| crystal | space group | method | L* value | CIELAB a* (+ red, − green) | color parameter b* | C*ab |
|---|---|---|---|---|---|---|
| CuAuGa2 | Imm2, No. 44 | DFT-r2SCAN | 86 | -1 | -3 | 3 |